Calculated properties

Compound; Space group; System; Functional; Remark; Result
BaSrLa2Pt8; Immm; -; r²SCAN+SOC; -; calculated band gap E_g 0.00 eV
K2TaSCl5; I4mm, no. 107; constrained to the Rb2TaSCl5 lattice; HSE06 hybrid DFT; -; calculated smallest valence-to-conduction band gap at the same k-point 3.367 eV
chalcopyrite MgGeP2; -; (100) in-plane biaxial strain of +1%; HSE06 hybrid DFT; -; frequency of the lowest Γ-point optical mode (negative values denote imaginary frequencies) 115.4 cm^-1
L12-ordered Ni3Co; -; (001) in-plane biaxial strain of +1.6%; PET-OMat-S (machine-learned potential); without LO-TO splitting; highest phonon wavenumber at q = 0 (without LO–TO splitting) 272 cm^-1
magnesium cadmium zinc oxide (MgCd2Zn2O5); R3m, no. 160; (10-10) in-plane biaxial strain of +2%; HISS; -; V/N 13.5 Å3/atom
K2InLiTeSe; I212121; on the lattice of K2NaLiTeSe; PET-MAD-S 1.6 (machine-learned potential); without LO-TO splitting; highest phonon wavenumber at q = 0 (without LO–TO splitting) 308 cm^-1
Au2Ni4In2BC; I4/mmm, no. 139; -; DFT (PBEsol); -; V/N 13.2 Å3/atom
Ba-Tl-In-Bi compound Ba4Tl3InBi4; Cm, no. 8; -; PET-OMat-S (machine-learned potential); -; heat of formation -0.57 eV atom⁻¹